Computed values

V_O–N complex near the a-SiO<sub>2</sub>/a-InGaZnO<sub>4</sub> interface, 1.3 Å from interface 1 on the amorphous InGaZnO<sub>4</sub> side by HISS (remark: one site in one model; shallow levels aren't counted; the passivant doesn't stay bonded at the defect; includes a wider rearrangement of the stack) => thermodynamically stable charge state with E<sub>F</sub> at the valence band maximum of amorphous InGaZnO<sub>4</sub> 4 e, defect charge state with the Fermi level at the conduction band edge of amorphous InGaZnO<sub>4</sub> -1 e
an O vacancy with added 2 H near the interface of amorphous Al2O3 on amorphous InGaZnO4, 5.1 Å into the amorphous Al2O3 from interface 1 by HSE06 (remark: one site in one model; shallow levels aren't counted; the passivant doesn't stay bonded at the defect) => thermodynamically stable charge state with E<sub>F</sub> at the valence band maximum of amorphous InGaZnO<sub>4</sub> 4 e, defect charge state with the Fermi level at the conduction band edge of amorphous InGaZnO<sub>4</sub> 2 e